Calculated properties

1. Hf2Co3Si (No. 194): MACE-MPA-0 (machine-learned potential) (remark: without LO-TO splitting) maximum zone-center phonon frequency (no LO-TO splitting) 367 1/cm
2. Ag12CuIn3 (No. 123), +2.4% uniaxial strain parallel to [110]: DFT-PBEsol theoretical band gap 0.00 eV
3. W3Mo2N5 (Cm): PET-OMat-S (machine-learned potential) E_form -0.29 eV atom⁻¹
4. Co4Pt5Cd (P4/mmm), on the lattice of Co4Pt5Zn: PBEsol+DMFT maximum long-time d-shell magnetic moment in the paramagnetic phase 1.165 μB, largest instantaneous d-shell moment m_inst 1.761 μB, quasiparticle mass renormalisation 2.539